Computed values

r2SCAN+rVV10 predicts that a surface Ti atom (bonded to H and 9 Ti; level with the adsorbate-free surface's top heavy atom; one of 2 alike) beside reacted EtSH (split into C2H5S (on Ti) and H (on Ti)) on adsorbate-free Ti(0001) (coverage 0.84 per nm²) (remark: other products may be lower) has a bond length Ti-H of 1.95 Å, a shortest bond length Ti-Ti of 2.75 Å and a longest bond length Ti-Ti of 2.97 Å.